First-principles data

According to DD-r2SCANH, wurtzite SZn has a computed band gap Eg of 4.03 eV. When it is measured, the band gap is 3.91 eV (2H, 2 K, gap at Gamma).